Calculations on Fe2PdAl2B2 (Cmmm) with r²SCAN-L yield a N(E) within ~0.2 eV of E_F of 0.337 states/eV per atom, a spin polarization around the Fermi energy of 11.01 % and a maximum spin magnetic moment on a single atom of 1.295 μB.
With r²SCAN, we obtain for Ti2Ag5 (R-3m) (at p = 6 GPa) a N(E) within ~0.2 eV of E_F of 0.531 states/eV per atom.
Calculations on elemental bismuth (Pnma) with optPBE-vdW (remark: doubtful) yield a N(E) within ~0.2 eV of E_F of 0.493 states/eV per atom and an avg. Fermi velocity v_F of 5.963 10⁵ m/s.
When TiAl3 (tI8, I4/mmm) is measured, the shear modulus is 93 GPa (polycrystal, average of single-crystal constants). When TiAl3 (I4/mmm) is measured, the Young's modulus is 215 GPa. With r²SCAN, we obtain for cubic titanium trialuminide a N(E) within ~0.2 eV of E_F of 0.558 states/eV per atom, an avg. Fermi velocity v_F of 5.277 10⁵ m/s, a G_Hill of 78.78 GPa, an isotropic Young's modulus in the Voigt–Reuss–Hill (VRH) scheme of 192.7 GPa, a c11 of 205.6 GPa and a c12 of 71.21 GPa.
With rev-vdW-DF2, we obtain for PbSiC2 (R3m) a N(E) within ~0.2 eV of E_F of 0.253 states/eV per atom.
Calculations on La2LiAuIn4 (Amm2) with AM05 yield a N(E) within ~0.2 eV of E_F of 0.513 states/eV per atom.
With GGA-PBEsol, we obtain for Ru4Cu (Immm) (-2.4% biaxial strain parallel to (001)) a N(E) within ~0.2 eV of E_F of 0.962 states/eV per atom, a strain energy of 30.09 meV/atom and an avg. in-plane stress (+ = tension) of -15.73 GPa.
Measurements on Fe0.5Ni0.5 (alloy, Fm-3m) find an ordered moment of 2.6 μB (for Fe, neutron diffraction and magnetometry). With LDA, we obtain for NiFe (P4/nmm) a N(E) within ~0.2 eV of E_F of 0.997 states/eV per atom, an avg. Fermi velocity v_F of 2.869 10⁵ m/s, a spin polarization around the Fermi energy of -13.98 % and a maximum spin magnetic moment on a single atom of 2.339 μB.
With WC, we obtain for CaCd (Fd-3m) a N(E) within ~0.2 eV of E_F of 0.189 states/eV per atom and an avg. Fermi velocity v_F of 5.050 10⁵ m/s.
With GGA-PBEsol, we obtain for Co4Cu5Ni (P2/m) a N(E) within ~0.2 eV of E_F of 1.098 states/eV per atom, a spin polarization around the Fermi energy of -64.93 % and a maximum spin magnetic moment on a single atom of 1.643 μB.
With GGA-PBEsol, we obtain for Cr5Ir (P4/mmm) a N(E) within ~0.2 eV of E_F of 1.016 states/eV per atom, a spin polarization around the Fermi energy of 6.79 % and a maximum spin magnetic moment on a single atom of 0.413 μB.
Calculations on Co5Mn3 (Pmm2) with GGA-PBEsol yield a N(E) within ~0.2 eV of E_F of 1.351 states/eV per atom, a spin polarization around the Fermi energy of -1.26 % and a maximum spin magnetic moment on a single atom of 1.277 μB.
With GGA-PBEsol, we obtain for Ca2Ir2Al (Immm) a N(E) within ~0.2 eV of E_F of 0.442 states/eV per atom.
With v2-sregTM, we obtain for SrAgCl6 (R-3m) a N(E) within ~0.2 eV of E_F of 0.277 states/eV per atom.
Calculations on Rh2Pt5 (C2/m) with MS-PBEl yield a N(E) within ~0.2 eV of E_F of 1.766 states/eV per atom.
With mBEEF, we obtain for Nb6AlSb (Pm-3) (on the lattice of Nb6AlGa) a N(E) within ~0.2 eV of E_F of 1.270 states/eV per atom.
Calculations on MgZr4N5 (Immm) (+1.5% biaxial strain parallel to (001)) with r²SCAN yield a N(E) within ~0.2 eV of E_F of 0.248 states/eV per atom, a strain energy of 8.384 meV/atom and an avg. in-plane stress (+ = tension) of 7.455 GPa.
With GGA-PBEsol, we obtain for FeCoPtMn5 (Pmm2) (remark: doubtful) a N(E) within ~0.2 eV of E_F of 0.783 states/eV per atom, a spin polarization around the Fermi energy of -11.70 % and a maximum spin magnetic moment on a single atom of 2.631 μB.
With GGA-PBEsol, we obtain for Ba2IrO4 (I4/mmm) (+1.6% biaxial strain parallel to (100)) a N(E) within ~0.2 eV of E_F of 0.510 states/eV per atom, a strain energy of 4.550 meV/atom and an avg. in-plane stress (+ = tension) of 2.948 GPa.
Calculations on 1T-hafnium(IV) telluride (P-3m1) (under +2.25% shear between [1-100] and [11-20]) with rev-vdW-DF2 yield a N(E) within ~0.2 eV of E_F of 0.291 states/eV per atom, an avg. Fermi velocity v_F of 4.615 10⁵ m/s, a strain energy of 1.397 meV/atom and a stress in shear of 0.687 GPa.
Calculations on nickel monosilicide (Pmmn) (under +1.12% shear between [001] and [010]) with N12-SX yield a N(E) within ~0.2 eV of E_F of 0.183 states/eV per atom and an avg. Fermi velocity v_F of 8.033 10⁵ m/s.
With GGA-PBEsol, we obtain for Pd5PtC2 (C2) a N(E) within ~0.2 eV of E_F of 0.465 states/eV per atom.
Calculations on SrNiRuGe2 (I-4m2) ((100) biaxial strain, ε_∥ = +1.6%, ε_⊥ = 0) with r²SCAN-L yield a N(E) within ~0.2 eV of E_F of 0.374 states/eV per atom, a strain energy of 4.495 meV/atom and an avg. in-plane stress (+ = tension) of 2.743 GPa.
With HSE, we obtain for V5Ru3 (P4/mmm) a N(E) within ~0.2 eV of E_F of 0.711 states/eV per atom.